{"formula": "Ti4Ir7Si6", "sg": "Im-3m", "xc": "PBEsol", "lattice parameter a [angstrom]": 7.850}
{"formula": "Bi2S2Te", "sg": "C2/m", "xc": "r2SCAN+D3(BJ)", "volume per atom [Å³ per atom]": 28.9}